HSE06 gives FrYSe2 (francium yttrium selenide) (space group R-3m) (remark: without LO-TO splitting) a highest zone-center phonon frequency of 203 cm-1.

GGA-PBEsol predicts that CaSc2AlO (calcium scandium aluminum oxide) (space group P4/mmm) has a density of states within about 0.2 eV of the Fermi level of 0.495 states/eV per atom, a shear modulus (Hill average) of 63.62 GPa, a Young's modulus (Hill average) of 153.9 GPa, an elastic constant C11 of 167.4 GPa, an elastic constant C12 of 72.39 GPa and an elastic constant C13 of 37.01 GPa.